When a near-interface O vacancy in the nitrided SiO2/4H-SiC system on the polar (0001) and (000-1) faces (2.1 Å into the amorphous SiO2 from interface 1, the Si face, (0001), of 4H-SiC against nitrided SiO2, total charge +1, reaction: Si-H-Si → Si-Si + H on a nearby anion) is calculated with r2SCAN + transition-state theory with a kT/h prefactor (remark: one path at one site in one model; not checked against measurements), the log₁₀ of the forward reaction rate (s⁻¹) including zero-point energy at 125 °C is -19.9, the log₁₀ of the forward reaction rate (s⁻¹) including zero-point energy at 400 °C is -6.2, the zero-point-corrected log10 of the reverse reaction rate in s⁻¹ at 125 °C is 0.8 and the zero-point-corrected log10 of the reverse reaction rate in s⁻¹ at 400 °C is 6.0. When a Si dangling bond (backed by three Si, a centre of the Pb family) near the interface of SiO2 on Si(001) (model 3) (0.9 Å into the Si from interface 1, total charge 0, reaction: Si-H + NH3 → Si-NH2 + H2) is calculated with HISS + transition-state theory with a kT/h prefactor (remark: one path at one site in one model; not checked against measurements), the log₁₀ of the forward reaction rate (s⁻¹) including zero-point energy at 125 °C is -4.4, the log₁₀ of the forward reaction rate (s⁻¹) including zero-point energy at 400 °C is 2.9, the zero-point-corrected log10 of the reverse reaction rate in s⁻¹ at 125 °C is -3.6 and the zero-point-corrected log10 of the reverse reaction rate in s⁻¹ at 400 °C is 3.4. When a germanium dangling bond with two O back-bonds and one Ge back-bond near the GeO2/Ge(001) interface (model no. 2) (1.1 Å into the amorphous GeO2 from interface 1, total charge 0, reaction: Ge-H → H in one of that atom's back bonds) is calculated with RPBE + transition-state theory with a kT/h prefactor (remark: one path at one site in one model; the bonds that change differ from those named; not checked against measurements), the log₁₀ of the forward reaction rate (s⁻¹) including zero-point energy at 125 °C is -3.7, the log₁₀ of the forward reaction rate (s⁻¹) including zero-point energy at 400 °C is 3.3, the zero-point-corrected log10 of the reverse reaction rate in s⁻¹ at 125 °C is 4.2 and the zero-point-corrected log10 of the reverse reaction rate in s⁻¹ at 400 °C is 8.0.